First-principles data

| Crystal | Symmetry | System | Functional | Remark | Mean transverse strain ε_trans [%] |
|---|---|---|---|---|---|
| rhombohedral SnGe3 (tin germanide) | R3m | -2% uniaxial strain along [0001] | PBEsol | - | 0.418 |
| Ag2V3S6Te | P-62m | -1.2% uniaxial strain along [1-100] | r2SCAN | - | 0.236 |
| rhombohedral boron subphosphide (B6P) | R-3m | +0.5% uniaxial strain along [0001] | PBE | - | -0.063 |
| chalcopyrite-type zinc tin antimonide | - | +1.6% uniaxial strain along [001] | PBEsol | - | -0.531 |
| C36 TiCo2 | - | +1% uniaxial strain along [0001] | PBEsol | - | -0.252 |
| hexagonal Cs4SnPI3 | P-6m2 | +1.5% uniaxial strain along [0001] | PBE | - | -0.391 |
| trigonal Ru-Ir compound Ru4Ir | P-3m1 | -1.5% uniaxial strain along [0001] | PBE | - | 0.355 |
| trigonal Si2GeSn | P3m1 | +1.6% uniaxial strain along [11-20] | PBEsol | - | -0.359 |
| tetragonal Fe-Pt-Ni compound Fe2Pt3Ni3 | P4mm | -2% uniaxial strain along [001] | PBEsol | doubtful | 0.702 |
| tetragonal Sr2RuTaO6 (strontium ruthenium tantalum oxide) | P4/mmm | +1.5% uniaxial strain along [110] | PBEsol | - | -0.469 |
| 27R-silicon carbide | R3m | +2.4% uniaxial strain along [1-100] | PBEsol | - | -0.343 |
| tetragonal HZO (HfZrO4) | I4_1/a | -0.5% uniaxial strain along [001] | PBE | - | 0.049 |
| α-quartz silicon dioxide | - | -1% uniaxial strain along [0001] | PBEsol | - | 0.130 |
| trigonal HfZrN2 (hafnium zirconium nitride) | P-3m1 | +0.75% uniaxial strain along [11-20] | r2SCAN | - | -0.150 |
| beta-tin | - | -0.8% uniaxial strain along [110] | PBE | - | 0.241 |
| gray As | R-3m | +2.4% uniaxial strain along [1-100] | PBE+D3(BJ) | - | -0.776 |